Calculated properties

V₆O [P-31m], in the Ti₆O lattice by DFT-LDA → average DOS within approximately ±0.2 eV of the Fermi level 1.988 states/eV per atom
CdZn3S2Te2 [R3m] by SevenNet-0 (machine-learned potential) → lowest ω_opt(Γ) (< 0 if imaginary) 17.02 cm⁻¹